Relaxed structures from a DFT study of Au on Si's site near the interface of pseudomorphic Si0.75Ge0.25 on Si(001)

They can include metastable forms and reference structures, such as a clean host or a free molecule. Learned potentials proposed many of the starting structures, and made any amorphous part.

A periodic cell (AuGe60Si419, charge -2, net moment 1 μB), relaxed in HSE06:
480
Lattice="12.174 12.174 0 -12.174 12.174 0 0 0 32.9198" pbc="T T T"
Si -0.61 1.854 0.69
Ge -1.831 5.474 0.713
Si 1.829 6.683 0.707
Si -6.707 7.925 0.705
Si 5.468 7.926 0.704
Ge -3.055 9.135 0.712
Ge 9.12 9.135 0.711
Ge 0.628 10.307 0.689
Si -7.905 11.564 0.713
Si 4.269 11.565 0.713
Si -4.261 12.772 0.684
Si 7.914 12.773 0.684
Si -0.613 14.03 0.692
Si -9.137 15.203 0.71
Si 3.036 15.206 0.709
Si -5.496 16.462 0.686
Si 6.678 16.462 0.687
Ge -1.832 17.649 0.711
Si 1.828 18.857 0.706
Ge 0.629 22.481 0.687
Ge 0.014 0.025 2.086
Si -1.204 3.632 2.105
Si 2.406 4.849 2.058
Si -6.068 6.11 2.053
Si 6.107 6.111 2.052
Si -2.422 7.31 2.119
Si 1.231 8.478 2.107
Si -7.317 9.738 2.086
Si 4.857 9.739 2.085
Si -3.704 10.98 2.087
Si 8.471 10.98 2.085
Ge 0.013 12.2 2.086
Si -8.513 13.388 2.079
Si 3.659 13.39 2.078
Ge -4.864 14.618 2.081
Ge 7.31 14.618 2.08
Si -1.206 15.808 2.104
Si 2.405 17.024 2.058
Si -2.422 19.484 2.119
Si 1.231 20.652 2.107
Ge 4.249 5.497 3.437
Si -4.263 6.713 3.435
Ge 4.248 17.673 3.438
Si -4.263 18.886 3.435
Si -3.009 3.03 3.477
Si 0.604 4.276 3.46
Si -0.592 7.895 3.476
Si -9.134 9.137 3.466
Si 3.04 9.138 3.465
Si -5.505 10.355 3.461
Si 6.67 10.355 3.459
Ge -1.869 11.571 3.498
Ge 10.306 11.569 3.498
Si -10.307 12.784 3.467
Si 1.865 12.786 3.467
Si -6.704 13.97 3.461
Si 5.469 13.972 3.461
Si -3.01 15.205 3.478
Si 0.601 16.452 3.459
Si -0.592 20.069 3.477
Si 3.612 7.322 4.84
Si -4.878 8.518 4.789
Si 7.298 8.52 4.787
Si -1.198 9.71 4.828
Si -9.704 10.976 4.825
Si 2.469 10.977 4.824
Si -6.084 12.179 4.84
Si 6.089 12.179 4.838
Si 3.611 19.496 4.842
Si -1.198 21.884 4.83
Ge 1.213 2.436 4.869
Ge -3.64 4.882 4.853
Si 0.007 6.08 4.856
Si -2.454 13.422 4.897
Si 9.721 13.421 4.896
Ge 1.208 14.612 4.869
Ge -7.302 15.801 4.878
Ge 4.869 15.802 4.878
Ge -3.639 17.056 4.855
Si 0.006 18.253 4.858
Si 1.825 6.686 6.225
Ge -6.693 7.888 6.208
Ge 5.483 7.889 6.203
Ge -3.037 9.082 6.204
Ge 0.621 10.372 6.225
Si -7.911 11.62 6.203
Si 4.262 11.62 6.201
Si -4.286 12.82 6.226
Si 7.887 12.818 6.224
Si 1.823 18.86 6.228
Ge -3.037 21.254 6.205
Ge 0.622 22.545 6.226
Si -0.637 1.827 6.272
Si 3.032 3.052 6.288
Si -1.788 5.468 6.252
Si -0.641 14.004 6.276
Si 3.027 15.229 6.286
Si -5.464 16.429 6.266
Si 6.708 16.43 6.265
Si -1.788 17.641 6.256
Si 0.002 0.032 7.647
Si -1.21 3.654 7.635
Si 2.433 4.883 7.624
Si -2.449 7.25 7.62
Si 1.211 8.501 7.585
Ge -7.291 9.791 7.605
Ge 4.885 9.79 7.601
Ge -3.631 10.98 7.616
Ge 8.542 10.979 7.617
Si 0.001 12.207 7.648
Si -8.514 13.403 7.624
Si 3.653 13.404 7.616
Si -4.867 14.618 7.625
Si 7.304 14.617 7.62
Si -1.214 15.828 7.645
Si 2.429 17.056 7.628
Si -6.088 18.233 7.623
Si 6.081 18.228 7.628
Si -2.448 19.423 7.624
Si 1.211 20.675 7.587
Si 0.618 4.272 9
Si 4.269 5.455 8.985
Si -4.267 6.651 8.976
Ge -0.617 7.92 9.007
Ge 3.008 9.148 9.006
Si -5.459 10.362 9.006
Si 6.714 10.358 9.007
Si -1.796 11.582 9.03
Si 10.38 11.578 9.029
Si -10.337 12.809 8.994
Si 1.835 12.81 8.993
Si -6.693 14.034 8.984
Si 5.47 14.037 8.974
Si -3.046 15.209 9.004
Si 9.133 15.205 8.989
Si 0.616 16.446 9.008
Si 4.262 17.624 8.993
Si -4.267 18.823 8.98
Ge -0.616 20.093 9.011
Ge 3.007 21.323 9.008
Si -3.677 4.842 10.345
Si 1.257 2.462 10.358
Si 0.031 6.079 10.387
Ge 3.665 7.272 10.414
Ge -4.857 8.507 10.381
Ge 7.323 8.505 10.385
Si -1.22 9.768 10.417
Si -9.797 10.993 10.381
Si 2.377 10.993 10.378
Ge -6.053 12.208 10.385
Ge 6.108 12.211 10.369
Si -2.438 13.392 10.376
Si 9.733 13.392 10.366
Si 1.257 14.632 10.364
Si -7.297 15.834 10.376
Si 4.867 15.823 10.383
Si -3.683 17.022 10.364
Si 0.031 18.253 10.395
Ge 3.66 19.445 10.417
Si -1.216 21.941 10.42
Ge -0.58 1.8 11.745
Si 3.055 3.075 11.745
Ge -1.85 5.512 11.737
Si 6.702 16.43 11.738
Ge -1.851 17.692 11.749
Si 1.813 6.677 11.797
Si -6.672 7.879 11.802
Si 5.505 7.874 11.804
Si -3.036 9.168 11.785
Si 9.144 9.164 11.791
Si 0.609 10.349 11.774
Ge -7.95 11.584 11.771
Ge 4.222 11.582 11.77
Si -4.217 12.812 11.798
Si 7.94 12.814 11.773
Ge -0.58 13.98 11.755
Si 3.046 15.236 11.765
Si -5.482 16.435 11.761
Si 1.81 18.853 11.807
Si 0.611 22.519 11.78
Si -6.057 6.055 13.139
Si -2.473 7.343 13.143
Si 1.243 8.53 13.126
Si 8.513 10.989 13.133
Si -8.558 13.443 13.131
Si -4.845 14.637 13.141
Si 7.323 14.634 13.124
Si 1.241 20.703 13.14
Ge -1.216 3.662 13.181
Si 2.452 4.87 13.153
Ge -7.304 9.714 13.198
Ge 4.885 9.714 13.193
Si -3.644 10.977 13.162
Si 0.014 12.14 13.17
Si 3.612 13.422 13.154
Ge -1.203 15.845 13.194
Si 2.454 17.043 13.16
Si -6.069 18.239 13.171
Si -2.458 19.522 13.164
Si 0.011 24.316 13.166
Si 0.654 4.258 14.528
Si 4.269 5.478 14.533
Si -4.265 6.709 14.526
Ge -0.616 7.953 14.514
Si -1.819 11.565 14.525
Si 10.326 11.569 14.491
Si -10.327 12.763 14.495
Si 1.829 12.756 14.527
Ge -6.697 14.004 14.532
Ge 5.482 14.006 14.532
Si 9.089 15.253 14.541
Si 4.296 17.648 14.504
Si -4.258 18.882 14.54
Ge -0.609 20.137 14.549
Si 3.02 9.106 14.558
Si -5.443 10.363 14.559
Si 6.741 10.357 14.558
Si -3.074 15.264 14.553
Si 0.654 16.464 14.551
Si 3.015 21.283 14.577
Ge 1.227 2.412 15.919
Si -3.665 4.897 15.908
Ge 0.019 6.076 15.931
Si 3.661 7.294 15.912
Si -4.855 8.527 15.908
Si 7.331 8.528 15.921
Si -1.223 9.78 15.929
Si 2.436 10.945 15.906
Si -9.78 10.968 15.888
Si -6.106 12.146 15.938
Si 6.091 12.15 15.927
Ge -2.455 13.404 15.921
Ge 9.719 13.401 15.908
Ge 1.238 14.605 15.928
Si -7.297 15.856 15.93
Si 4.874 15.858 15.923
Si -3.636 17.082 15.932
Si 3.688 19.442 15.884
Si -1.237 22 15.908
Ge 0.084 18.29 15.992
Si 0.583 22.562 17.233
Si -0.629 1.854 17.325
Si -1.857 5.487 17.296
Si 1.866 6.699 17.312
Si -6.685 7.92 17.259
Si 5.491 7.91 17.268
Si -3.042 9.145 17.279
Si 0.612 10.364 17.281
Si -7.948 11.53 17.272
Si 4.262 11.54 17.276
Si -4.301 12.772 17.307
Si 7.885 12.767 17.309
Si -0.613 14.016 17.324
Si -9.097 15.218 17.303
Si 3.092 15.212 17.316
Si -5.468 16.454 17.284
Si 6.698 16.451 17.282
Si -1.821 17.678 17.321
Si 1.97 18.911 17.346
Si -3.019 21.303 17.29
Si -6.088 6.099 18.642
Si -2.44 7.321 18.645
Si 1.223 8.532 18.645
Si 4.874 9.723 18.642
Si 12.158 12.173 18.608
Si -8.521 13.369 18.642
Si 3.674 13.367 18.643
Si -4.878 14.617 18.649
Si 7.297 14.614 18.643
Si 2.465 17.041 18.644
Au 1.16 20.731 18.632
Si -1.242 3.676 18.656
Si 2.434 4.858 18.662
Si 6.072 6.087 18.651
Si -7.316 9.717 18.653
Si 8.52 10.943 18.655
Si -3.652 10.958 18.657
Si 0.008 12.181 18.657
Si -1.218 15.845 18.67
Si -2.427 19.496 18.697
Si 0.599 4.251 20.01
Si 4.253 5.473 20.015
Si -4.264 6.701 20.006
Si -0.605 7.911 20.002
Si 3.046 9.134 20.009
Si -5.481 10.34 19.996
Si 6.695 10.335 20.012
Si 10.358 11.543 20.005
Si -1.821 11.565 20.008
Si -10.361 12.746 19.985
Si 1.836 12.794 20.009
Si -6.702 13.991 20.006
Si 5.485 13.992 20.015
Si -3.049 15.22 20.014
Si 9.12 15.211 20.015
Si 0.617 16.474 20.012
Si 4.273 17.647 20.021
Si -4.277 18.87 20.002
Si 3.057 21.221 19.989
Si -0.625 20.104 20.065
Si -9.742 10.895 21.322
Si 1.215 2.406 21.351
Si -3.659 4.869 21.366
Si -0.001 6.082 21.366
Si 3.645 7.303 21.371
Si -4.878 8.521 21.371
Si 7.296 8.513 21.379
Si -1.218 9.735 21.367
Si 2.437 10.963 21.368
Si -6.095 12.161 21.364
Si 6.092 12.165 21.37
Si -2.44 13.389 21.369
Si 9.737 13.371 21.358
Si 1.214 14.629 21.358
Si -7.31 15.817 21.37
Si 4.876 15.821 21.372
Si -3.659 17.047 21.372
Si -0.041 18.278 21.387
Si 3.676 19.47 21.388
Si -1.268 21.89 21.397
Si -0.612 1.813 22.719
Si 3.032 3.032 22.72
Si -1.829 5.473 22.725
Si 1.82 6.693 22.729
Si -6.685 7.893 22.749
Si 5.47 7.91 22.732
Si -3.047 9.125 22.726
Si 0.609 10.347 22.726
Si -7.938 11.551 22.707
Si 4.262 11.567 22.73
Si -4.269 12.773 22.725
Si 7.915 12.772 22.733
Si -0.61 14.002 22.725
Si 3.041 15.222 22.726
Si -5.482 16.428 22.728
Si 6.697 16.429 22.736
Si -1.832 17.627 22.75
Si 1.817 18.866 22.716
Si 0.596 22.507 22.703
Si 9.098 9.143 22.763
Si -1.218 3.642 24.081
Si 2.43 4.861 24.082
Si -6.075 6.076 24.107
Si 6.082 6.081 24.089
Si -2.437 7.298 24.087
Si 1.213 8.52 24.089
Si -7.31 9.735 24.078
Si 4.863 9.738 24.091
Si -3.656 10.951 24.088
Si 8.496 10.957 24.118
Si -0.004 12.174 24.084
Si -8.527 13.379 24.079
Si 3.648 13.394 24.086
Si -4.875 14.599 24.088
Si 7.306 14.6 24.088
Si -1.235 15.808 24.107
Si 2.427 17.049 24.084
Si -2.445 19.47 24.088
Si 1.212 20.692 24.077
Si 0 24.331 24.075
Si 0.604 4.256 25.445
Si 4.255 5.471 25.444
Si -0.613 7.909 25.448
Si 3.038 9.13 25.448
Si -5.487 10.342 25.443
Si -1.83 11.563 25.448
Si 10.347 11.561 25.447
Si -10.356 12.779 25.44
Si 1.822 12.784 25.447
Si -6.705 13.992 25.442
Si 5.475 13.998 25.447
Si 9.132 15.209 25.448
Si 0.604 16.431 25.447
Si 4.256 17.647 25.447
Si -0.613 20.083 25.442
Si 3.037 21.302 25.438
Si -4.252 6.683 25.46
Si 6.675 10.352 25.469
Si -3.055 15.197 25.462
Si -4.265 18.863 25.451
Si 1.215 2.431 26.805
Si -3.648 4.856 26.815
Si -0.003 6.082 26.808
Si 3.648 7.3 26.802
Si -4.871 8.517 26.805
Si 7.299 8.516 26.81
Si -1.221 9.736 26.808
Si -9.742 10.954 26.801
Si 2.429 10.958 26.807
Si -6.093 12.168 26.805
Si 6.07 12.177 26.821
Si -2.443 13.379 26.822
Si 9.741 13.385 26.811
Si 1.214 14.609 26.81
Si -7.308 15.819 26.803
Si 4.866 15.823 26.806
Si -3.661 17.033 26.81
Si -0.006 18.258 26.806
Si 3.647 19.478 26.8
Si -1.22 21.907 26.805
Si -0.608 1.826 28.172
Si 3.042 3.041 28.165
Si -1.826 5.468 28.173
Si 1.824 6.695 28.165
Si -6.699 7.906 28.159
Si 5.473 7.906 28.164
Si -3.048 9.129 28.169
Si 9.127 9.13 28.167
Si 0.606 10.347 28.166
Si -7.92 11.562 28.166
Si 4.247 11.568 28.179
Si -4.273 12.772 28.174
Si 7.907 12.78 28.168
Si -0.611 13.999 28.172
Si 3.042 15.216 28.169
Si -5.487 16.426 28.17
Si 6.691 16.427 28.169
Si -1.832 17.644 28.166
Si 1.824 18.87 28.163
Si 0.608 22.519 28.163
Si -1.215 3.648 29.54
Si 2.435 4.869 29.525
Si 6.074 6.08 29.526
Si -2.442 7.297 29.523
Si 1.219 8.522 29.526
Si -7.304 9.732 29.518
Si 4.868 9.733 29.521
Si -3.658 10.953 29.534
Si 8.518 10.957 29.529
Si -12.169 12.171 29.524
Si 0.002 12.173 29.528
Si -8.524 13.391 29.529
Si 3.645 13.396 29.538
Si -4.879 14.601 29.532
Si 7.297 14.602 29.532
Si -1.221 15.825 29.535
Si 2.434 17.046 29.524
Si 6.077 18.255 29.524
Si -2.443 19.472 29.521
Si 1.219 20.696 29.524
Si 0.617 4.262 30.891
Si 4.253 5.477 30.897
Si -4.274 6.694 30.88
Si -0.612 7.906 30.875
Si -9.122 9.123 30.884
Si 3.051 9.123 30.887
Si -5.488 10.344 30.887
Si 6.688 10.348 30.885
Si -1.826 11.571 30.884
Si 10.35 11.572 30.881
Si -10.347 12.781 30.891
Si 1.822 12.783 30.896
Si -6.703 13.998 30.9
Si 5.472 14 30.901
Si -3.053 15.211 30.89
Si 9.123 15.211 30.891
Si 0.614 16.438 30.888
Si 4.254 17.652 30.895
Si -4.275 18.869 30.879
Si -0.612 20.08 30.872
Si -3.681 4.865 32.235
Si 0.019 6.096 32.242
Si -4.902 8.512 32.24
Si 7.272 8.514 32.238
Si -1.222 9.734 32.217
Si -9.699 10.958 32.236
Si 2.473 10.959 32.238
Si -3.682 17.039 32.234
Si 0.018 18.271 32.241
Si -1.222 21.908 32.215
Si 1.221 2.435 32.253
Si 3.648 7.303 32.264
Si -6.09 12.168 32.256
Si 6.085 12.169 32.256
Si -2.433 13.391 32.257
Si 9.743 13.39 32.256
Si 1.216 14.612 32.254
Si -7.32 15.825 32.262
Si 4.855 15.827 32.261
Si 3.648 19.477 32.263
